DFT results

formula  space group  case  functional  remark  result
substitutional Zn on Al sites at the Σ5 (210)[001] STGB in L1₂ Al3Sc  -  0.89 solute atoms per nm²  r2SCAN + Landauer transport  this method missed its lab check on pure metals' clean boundaries; may not be converged  specific resistance added to the clean boundary's 0.13 fΩ m²; specific resistance 1.67 fΩ m²; mean electron reflection probability 49.0 %; Landauer conductance per area 0.2936 ×10¹⁵ S/m²
first intermediate in the aqueous cleavage of the B-O bond of B(OH)2-OSi(OH)3 (a cluster model of borosilicate glass) by H3PO4 with H3O⁺  -  3 further explicit waters, etchant at 1 mol/L, its parts already together, associative path; at this point: adduct  ωB97M-V/SMD//B3LYP-D4  -  B-O Wiberg bond order (bond to the leaving group) 0.83; intrinsic atomic orbital charge on the central B 0.88 e; intrinsic atomic orbital charge on the leaving O -0.89 e
amorphous InGaZnO4 of low density (4.75 g/cm³)  -  In atom (neighbours O at 2.03, 2.07, 2.12, 2.19 and 2.27 Å; nearest metal Zn at 2.98 Å; 4.43 Å from the defect) at interstitial H (charge 0; as H on metal; nearest metals Zn at 1.6 Å, Ga at 3.5 Å, Ga at 4.1 Å, Ga at 4.2 Å and In at 4.4 Å)  LAK on r2SCAN geometries  a learned potential made the glass; the isotropic part lacks core polarization; this form is never the stable one in HSE06  isotropic ¹¹⁵In hyperfine coupling -76.9 MHz; principal ¹¹⁵In hyperfine value (smallest in size) -73.6 MHz; principal ¹¹⁵In hyperfine value (middle in size) -78.0 MHz; principal ¹¹⁵In hyperfine value (largest in size) -78.9 MHz
Ir  Fm-3m, no. 225  step kink (step edge ∥ [011]) on the (100) surface, unreconstructed, from the vicinal (11 -2 1) surface with kinks 8.1 Å apart and terraces 9.9 Å wide, for the Ir atom with 6 neighbours within 3.25 Å  PBEsol  -  outward displacement from the bulk site (normal to the vicinal surface) -0.20 Å; mean change in its bond lengths from the bulk -3.6 %; centre of its occupied d states (relative to the Fermi level) -2.77 eV
4H-SiC(0001) with 1 ML of H (one atop each surface Si)  -  HfCl4 adsorbed, 0.98 nm² cell  rev-vdW-DF2//r2SCAN+rVV10  not checked against measurements; on the hexagonally stacked one of this polytype's two terraces  molecular adsorption energy (negative if bound) -0.31 eV
an isolated pair of neutral Mn and Mo atoms  -  lowest electronic state found, spin-unrestricted  scalar-relativistic CCSD(T)  unlike r2SCAN's  net number of unpaired spins (0.5 Å apart) 3
the gas-phase reaction AlEt2Cl + NH3 → AlEt2(NH2) + HCl  -  -  r2SCAN-D4//PBE0-D3(BJ)  not checked against measurements  reaction enthalpy at 298 K 74.7 kJ/mol
splitting of chemisorbed CH3O into adsorbed CH3 and an oxygen adatom on Al-terminated RuAl(100)  -  -  harmonic transition-state theory on r2SCAN+rVV10//rev-vdW-DF2  the same calculation in rev-vdW-DF2 missed its lab check on barriers  log10 of the forward rate constant in s⁻¹ (200 °C) -3.9; log10 of the forward rate constant in s⁻¹ (300 °C) -0.7; log10 of the forward rate constant in s⁻¹ (400 °C) 1.5; log10 of the backward rate constant in s⁻¹ (300 °C, per site at unit coverages) -7.1
bixbyite In2O3  Ia-3  Hg on In's site, in its lowest form at each charge  DD-r2SCAN  not checked against measurements  transition level above valence band (+1/0) 1.26 eV; pressure coefficient of the transition level's height above the valence band (+1/0) 5 meV/GPa; pressure coefficient of the transition level's depth below the conduction band (+1/0) 30 meV/GPa
one Mo atom on free-standing monolayer 1H-MoTe2 with two Te vacancies, one in each face and as close as they can be  -  -  HSE06+rVV10 on r2SCAN+rVV10 geometries  the same calculation in r2SCAN+rVV10 missed its lab check  binding energy (at its deepest site, against the free atom, positive if bound) 4.53 eV; energy relative to an adatom on the pristine sheet (at its deepest site) -3.36 eV
wurtzite ZnO  -  mercury atom occupying a zinc lattice site, charge 0, atom: Zn with 4 O at 1.97 to 1.99 Å, 5.2 Å from the defect  r2SCAN  -  Bader charge of Zn (ground state) 1.27 e; change in the Bader charge of Zn (from the perfect crystal) 0.00 e
wurtzite AlN with 16.7% Ca and 16.7% Ti on the cation sublattice  -  (0001) film at -1% biaxial strain, one quasi-random Al32Ca8Ti8N48 cell  r2SCAN  the same calculation in r2SCAN+rVV10 missed its lab check  optical permittivity perpendicular to c 5.13; optical permittivity along c 5.32
HfZrO4  Pc, no. 7  tungsten atom occupying a hafnium lattice site, net spin 2 μB at charge -2 and 1 μB at charge -3  HISS  one charge is never the lowest (negative U); such values missed their lab check  vertical photoionization energy (electron release from charge -3) 2.05 eV
B3 AlAs  -  chlorine atom occupying an arsenic lattice site  HSE06  -  distance from the Cl atom to its nearest neighbour, Al (charge +2) 2.58 Å; displacement of the Cl atom from the lattice site (charge +2) 0.12 Å; distance from the Cl atom to its nearest neighbour, Al (charge 0) 2.33 Å; displacement of the Cl atom from the lattice site (charge 0) 0.98 Å
gas-phase dissociation Ru(allyl)Cl(CO)3⁻ (rearranged) → Ru(allyl)(CO)3 + Cl⁻  -  -  ωB97M-V//ωB97X-D3(BJ)  not checked against measurements  dissociation energy at 0 K 1.00 eV
sapphire (Al2O3)  -  carbon atom occupying an oxygen lattice site adjacent to an oxygen-site vacancy, charge +1, spin 1/2, about C1 symmetry  r2SCAN on HSE06 geometries  -  net spin on all the Al atoms 0.08 electrons; net spin on all the C atoms 0.75 electrons; net spin on all the O atoms 0.17 electrons